Computed values

Q: What does r2SCAN+rVV10 give for KBaYBr₆ (space group P3̄1c)?
A: The average volume per atom is 38.3 A^3/atom.